Calculated properties

| Crystal | Theory | Electronic permittivity | Lowest optical vibration at Γ [cm⁻¹] | Highest vibration at Γ, with the longitudinal shift [cm⁻¹] |
|---|---|---|---|---|
| αII-vanadium oxyphosphate | DFT (r2SCAN) | 4.25 | 125 | 1223 |